DFT results

Compound & Symmetry & Method & Total magnetic moment per atom [Bohr magnetons per atom] \\
\hline
V4Nb2MoWTe16 & Amm2 & DFT-LDA & 0.15 \\